First-principles data

the second transition state in the aqueous cleavage of the Zr-N bond of ZrF3-NH2 (a cluster model of the oxidised surface of a nitride of Zr) by F⁻ (3 further explicit waters, etchant at 1 mol/L, a path on which the metal first binds the new group; at this point: Zr-N breaks) was studied in ωB97M-V/SMD//B3LYP-D4, where its WBI(Zr–N_leaving) equals 0.13, its IAO atomic charge at the Zr centre equals 1.82 e and its net atomic charge of the leaving N from IAO population analysis equals -0.85 e.